According to PET-OMat-S (machine-learned potential), AlB2-type YB2 has a shear modulus (VRH average) of 147.3 GPa, a Young's modulus (Voigt–Reuss–Hill average) of 332.8 GPa, an elastic constant C11 of 333.2 GPa, an elastic constant C12 of 36.01 GPa, an elastic constant C13 of 73.59 GPa and an elastic constant C33 of 315.4 GPa.

At the r2SCAN level, the (11-20) surface of LaIrAs2 (R-3m) (4.1 Å film) shows a nearest-neighbor distance averaged over all atoms of 2.554 Å, a vertical distance between the film's topmost and bottommost nuclei of 2.429 Å and a shortest interatomic distance d_min of 2.406 Å.

At the evGW0@r2SCAN level, a neutral Mo-on-Se antisite (site 4 of 4) in Mo4SSe4Te3 (Cm) (24-atom cell) shows a calculated largest gap near E_F of 0.500 eV and a calculated E_LUMO − E_HOMO of 0.500 eV.

At the HSEsol level, the point defect Au_Ni (site 1 of 2) in Ni6AgIn4Bi (Imm2) (1 in every 18 substituted) shows an electronic DOS in a window of about ±0.4 eV centered on the Fermi energy of 0.340 states/eV per atom.

According to PBEsol, the (100) surface of NaLi2AgI4 (I-42m) (16.5 Å film) has an ionisation energy of 5.99 eV.

According to SOGGA, Al substituting for Ni in ZrNiSi (P4/nmm) (1 in 8) has an electronic DOS in a window of about ±0.4 eV centered on the Fermi energy of 0.556 states/eV per atom.

According to HSE06, a 2D slab of CaPS3 has an ionisation energy of 7.61 eV.

At the HSE06 level, the LaCrS3 (010) surface (Pnma) (t_film = 7.5 Å) shows a largest on-site spin moment of 2.918 Bohr magnetons.

At the PBEsol+D3 level, the point defect F_i× in K4H2ClBr (P2/m) (32-atom supercell) shows a total spin moment m_s of the cell of 1 Bohr magnetons and a largest on-site spin moment of 0.025 Bohr magnetons.

According to HISS, the Rb2RhCo2S4 (110) surface (Fmmm) (t_film = 9.8 Å) has an ionisation energy of 4.47 eV.

According to mBEEF, the WIrRh (010) surface (P2_1/m) (t_film = 4.3 Å) has an electronic DOS in a window of about ±0.2 eV centered on the Fermi energy of 1.008 states/eV per atom.

At the r2SCAN level, the point defect V_Sr× in SrRuGe3 (P6_3/mmc) (30-atom supercell) shows an electronic DOS in a window of about ±0.4 eV centered on the Fermi energy of 0.434 states/eV per atom.